DFT results

Q: What does HSE06@PBE give for a free-standing 2D crystal of Mo2S3Se (+0.5% in-plane biaxial strain) (remark: doubtful)?
A: The conduction band minimum below the vacuum level is 3.47 eV.